{"compound": "Ba3ZrTi2O9", "space_group": "Pmm2", "method": "HSEsol", "calculated minimum vertical band gap [eV]": 4.016}
{"compound": "fluorite-type strontium fluoride", "system": "(110)-plane biaxial strain: +1%, cell clamped out of plane", "method": "WC", "calculated minimum vertical band gap [eV]": 7.085}